Calculated properties

InGaZnO₄ (amorphous, low density, 5.24 g/cm³), Zn atom (bonded to 4 O; 2.37 Å from the defect) at interstitial H (charge -1; as H on metal; nearest metals Ga at 1.6 Å, Zn at 2.4 Å, Zn at 2.4 Å, Zn at 2.8 Å and In at 3.0 Å)
functional: HSE06 on r2SCAN geometries
remark: such values missed their lab check; a learned potential made the glass; usually not the lowest form at this charge
⁶⁷Zn C_Q: -25.2 MHz

amorphous phase of In-Ga-Zn-O with 1:3:2 cation stoichiometry, Zn atom (neighbours O at 1.84, 1.89 and 1.95 Å; nearest metal Ga at 2.91 Å; 2.4 Å from the defect) at an O vacancy (charge +2; the missing O was bonded to 1 Ga and 2 Zn; nearest metals Zn at 2.4 Å, Zn at 2.6 Å, Ga at 2.8 Å, Ga at 3.4 Å and Ga at 3.4 Å)
functional: HSE06 on r2SCAN geometries
remark: such values missed their lab check; a learned potential made the glass
⁶⁷Zn C_Q: 53.9 MHz
EFG asymmetry parameter η: 0.46

amorphous phase of In-Ga-Zn-O with 2:1:2 cation stoichiometry, Zn atom (bonded to 4 O; 2.32 Å from the defect) at interstitial H (charge -1; as a hydroxyl; nearest metals Zn at 2.3 Å, In at 2.5 Å, Zn at 2.5 Å, In at 2.6 Å and Ga at 2.7 Å)
functional: HSE06 on r2SCAN geometries
remark: such values missed their lab check; a learned potential made the glass; it may ionize in a larger cell; metals trap two of the electrons, and in HSE06 such forms are almost never as stable as charge +1; includes a lasting rearrangement of the glass
⁶⁷Zn C_Q: 22.5 MHz

amorphous In-Ga-Zn oxide (In:Ga:Zn = 2:1:1), Zn atom (bonded to 3 O; to 4 O without the defect; 3.18 Å from the defect) at an O vacancy (charge +2; the missing O was bonded to 2 In and 1 Ga; nearest metals In at 2.2 Å, Ga at 2.9 Å, Zn at 3.2 Å, In at 3.4 Å and Ga at 3.8 Å)
functional: LAK on r2SCAN geometries
remark: such values missed their lab check; a learned potential made the glass
⁶⁷Zn C_Q: 51.0 MHz

amorphous indium zinc oxide with an atomic In:Zn ratio of 1:3, Zn atom (bonded to 4 O; 2.81 Å from the defect) at an O vacancy (charge +2; the missing O was bonded to 4 Zn; nearest metals Zn at 2.4 Å, Zn at 2.5 Å, Zn at 2.5 Å, Zn at 2.6 Å and Zn at 2.8 Å)
functional: r2SCAN
remark: such values missed their lab check; a learned potential made the glass; the sign means little, as η is near 1
⁶⁷Zn C_Q: -21.0 MHz
EFG asymmetry parameter η: 0.98

amorphous phase of In-Ga-Zn-O with 5:1:6 cation stoichiometry, Zn atom (bonded to 4 O; 2.96 Å from the defect) at an O vacancy (charge +2; the missing O was bonded to 1 In, 1 Ga and 2 Zn; nearest metals Zn at 2.0 Å, Ga at 2.1 Å, In at 2.3 Å, Zn at 2.8 Å and Zn at 3.0 Å)
functional: LAK on r2SCAN geometries
remark: such values missed their lab check; a learned potential made the glass
⁶⁷Zn C_Q: 21.1 MHz

amorphous In-Ga-Zn oxide (In:Ga:Zn = 1:3:6), Zn atom (bonded to 3 O; to 4 O without the defect; 2.35 Å from the defect) at an O vacancy holding one H (charge +1; as H on metal; the missing O was bonded to 1 Ga and 2 Zn; nearest metals Ga at 1.8 Å, Zn at 1.9 Å, Zn at 2.3 Å, Zn at 2.6 Å and Ga at 3.3 Å)
functional: LAK on r2SCAN geometries
remark: such values missed their lab check; a learned potential made the glass
⁶⁷Zn C_Q: 52.2 MHz

amorphous phase of In-Ga-Zn-O with 1:1:2 cation stoichiometry, Zn atom (bonded to 4 O at 1.93 to 2.08 Å), pristine structure from quench run 3
functional: HSE06 on r2SCAN geometries
remark: such values missed their lab check; a learned potential made the glass
⁶⁷Zn C_Q: -18.8 MHz

amorphous Ga-Zn oxide (Ga:Zn = 1:5), Zn atom (bonded to 4 O at 1.95 to 2.01 Å), defect-free, quenched sample 2
functional: LAK on r2SCAN geometries
remark: such values missed their lab check; a learned potential made the glass
⁶⁷Zn C_Q: 22.3 MHz

amorphous In-Zn oxide (In:Zn = 1:1), Zn atom (bonded to 5 O; 3.67 Å from the defect) at interstitial H (charge +1; as a hydroxyl; nearest metals In at 2.6 Å, Zn at 2.6 Å, In at 2.7 Å, In at 2.9 Å and In at 3.0 Å)
functional: LAK on r2SCAN geometries
remark: such values missed their lab check; a learned potential made the glass; includes a lasting rearrangement of the glass
⁶⁷Zn C_Q: -26.3 MHz

amorphous indium zinc oxide with an atomic In:Zn ratio of 1:5, Zn atom (bonded to 4 O; to 5 O without the defect; 3.83 Å from the defect) at an O vacancy holding one H (charge +1; as H on metal; the missing O was bonded to 1 In and 4 Zn; nearest metals Zn at 1.8 Å, Zn at 2.2 Å, In at 2.2 Å, Zn at 2.6 Å and Zn at 2.7 Å)
functional: r2SCAN
remark: such values missed their lab check; a learned potential made the glass
⁶⁷Zn C_Q: -18.4 MHz
EFG asymmetry parameter η: 0.77

amorphous indium zinc oxide with an atomic In:Zn ratio of 2:1, Zn atom (bonded to 4 O; to 5 O without the defect; 3.92 Å from the defect) at interstitial H (charge -1; as a hydroxyl; nearest metals In at 2.5 Å, In at 2.8 Å, In at 2.8 Å, In at 3.1 Å and In at 3.4 Å)
functional: LAK on r2SCAN geometries
remark: such values missed their lab check; a learned potential made the glass; metals trap two of the electrons, and in HSE06 such forms are almost never as stable as charge +1; includes a lasting rearrangement of the glass
⁶⁷Zn C_Q: 26.8 MHz

amorphous In-Ga-Zn oxide (In:Ga:Zn = 1:1:4), Zn atom (bonded to 5 O; 3.20 Å from the defect) at an O vacancy (charge 0; the missing O was bonded to 4 Zn; nearest metals Zn at 1.5 Å, Zn at 1.8 Å, Zn at 1.9 Å, Zn at 3.2 Å and Zn at 3.3 Å)
functional: r2SCAN
remark: such values missed their lab check; a learned potential made the glass
⁶⁷Zn C_Q: -3.7 MHz
EFG asymmetry parameter η: 0.45

amorphous gallium zinc oxide with an atomic Ga:Zn ratio of 1:1, Zn atom (bonded to 4 O; 3.78 Å from the defect) at an O vacancy holding one H (charge +1; as H on metal; the missing O was bonded to 2 Ga and 2 Zn; nearest metals Zn at 1.6 Å, Zn at 1.9 Å, Ga at 3.1 Å, Zn at 3.1 Å and Ga at 3.2 Å)
functional: LAK on r2SCAN geometries
remark: such values missed their lab check; a learned potential made the glass; includes a lasting rearrangement of the glass
⁶⁷Zn C_Q: 14.7 MHz

amorphous phase of In-Ga-Zn-O with 3:1:2 cation stoichiometry, Zn atom (bonded to 5 O; to 6 O without the defect; 3.11 Å from the defect) at interstitial H (charge -1; as a hydroxyl; nearest metals Zn at 2.5 Å, Ga at 2.9 Å, In at 2.9 Å, Ga at 2.9 Å and In at 3.0 Å)
functional: r2SCAN
remark: such values missed their lab check; a learned potential made the glass; it may ionize in a larger cell; metals trap two of the electrons, and in HSE06 such forms are almost never as stable as charge +1
⁶⁷Zn C_Q: 12.6 MHz
EFG asymmetry parameter η: 0.31

amorphous phase of In-Ga-Zn-O with 5:1:3 cation stoichiometry, Zn atom (bonded to 4 O; 3.11 Å from the defect) at interstitial H (charge -1; as H on metal; nearest metals Zn at 1.7 Å, In at 2.0 Å, In at 3.0 Å, Zn at 3.1 Å and In at 3.5 Å)
functional: r2SCAN
remark: such values missed their lab check; a learned potential made the glass; usually not the lowest form at this charge; the sign means little, as η is near 1
⁶⁷Zn C_Q: -17.0 MHz
EFG asymmetry parameter η: 0.91

amorphous In-Zn oxide (In:Zn = 1:2), Zn atom (bonded to 4 O at 1.88 to 2.07 Å), defect-free, quenched sample 2
functional: r2SCAN with semicore states
remark: such values missed their lab check; a learned potential made the glass
⁶⁷Zn C_Q: -32.9 MHz

amorphous In-Ga-Zn oxide (In:Ga:Zn = 2:1:3), Zn atom (neighbours O at 1.88 and 1.96 Å; H at 1.59 Å; nearest metal Zn at 2.66 Å; 1.59 Å from the defect) at an O vacancy holding two H (charge +2; as one H on metal and a hydroxyl; the missing O was bonded to 1 In and 2 Zn; nearest metals Zn at 1.9 Å, In at 2.2 Å, Zn at 2.4 Å, In at 3.1 Å and Zn at 3.6 Å)
functional: LAK on r2SCAN geometries
remark: such values missed their lab check; a learned potential made the glass
⁶⁷Zn C_Q: 54.3 MHz
EFG asymmetry parameter η: 0.42